Am1 Eu1 O4 (No. 166) by HSE06 -> theoretical E_gap 0.30 eV
C12H18MnO14S2 (No. 2) by HSE06 -> theoretical E_gap 3.02 eV
Ca3 Ga4 Zn7 (No. 12) by r2SCAN -> theoretical E_gap 0.00 eV
Ca1 I8 Li3 Tl3 (No. 166) by r2SCAN+rVV10 -> theoretical E_gap 2.32 eV
Cu(BF4)F (C2/c) by HSE06 -> theoretical E_gap 5.14 eV
O12 P3 Ta1 V1 (No. 161) by HSE06 -> theoretical E_gap 2.66 eV
Na1 Np1 O7 P2 (No. 5) by HSE06 -> theoretical E_gap 3.24 eV
Al4 Ni1 Rh1 Sc2 (No. 38) by r2SCAN -> theoretical E_gap 0.00 eV
At1 F2 Rb1 (No. 166) by HSE06 -> theoretical E_gap 2.75 eV
Cl2 Fr1 Hg1 (No. 107) by HSE06 -> theoretical E_gap 0.90 eV
PbAs2Se4 (R-3m) by r2SCAN+rVV10 -> theoretical E_gap 0.62 eV
Ir1 La1 Sr2 (No. 156) by r2SCAN -> theoretical E_gap 0.00 eV
Co5 Ti4 Y1 (No. 123) by r2SCAN -> theoretical E_gap 0.00 eV
KBeCrO3 (P21/m) by r2SCAN+U -> theoretical E_gap 3.36 eV
ordered Sr0.5Ca0.5Po (No. 166) by HSE06 -> theoretical E_gap 2.12 eV
Co3 La4 O10 (No. 42) by HSE06 -> theoretical E_gap 0.00 eV
Li1 Se6 Tl3 Zr2 (No. 12) by r2SCAN+rVV10 -> theoretical E_gap 0.65 eV
B12 C2 Ca1 (No. 74) by HSE06 -> theoretical E_gap 2.23 eV
Co1 Cr1 Li2 O4 (No. 10) by r2SCAN+U -> theoretical E_gap 2.21 eV
O2 Zr1 (No. 62) by r2SCAN -> theoretical E_gap 4.03 eV; vs expt.: O2 Zr1 (monoclinic, P21/c): band gap = 5.83 eV (direct)
In1 Na3 Sc2 Se6 (No. 12) by HSE06 -> theoretical E_gap 2.02 eV
Br9 Cs3 La1 Na2 (No. 164) by r2SCAN+rVV10 -> theoretical E_gap 0.00 eV
Rb6O2Se (C2/m) by r2SCAN+rVV10 -> theoretical E_gap 0.58 eV
Fe2 I8 Sr1 (No. 12) by r2SCAN+U+rVV10 -> theoretical E_gap 1.38 eV